Computed values

When the (10-10) PdPtGe surface [P63mc] (t_film = 14.2 Å) is calculated with r2SCAN, the calculated band gap is 0.00 eV.

When the (100) MnPt2Cu6 surface [C2/m] (t_film = 5.3 Å) is calculated with r2SCAN (remark: not the ground state), the calculated band gap is 0.00 eV.

We ran mTASK on a (001) film of WAl (about 12 Å thick ({100} on the underlying cubic axes), with Pt for the outermost Al) and found that its calculated band gap is 0.00 eV.

When the (101) Y5Ru4Ga surface [P4/mmm] (t_film = 13.3 Å) is calculated with WC, the calculated band gap is 0.00 eV.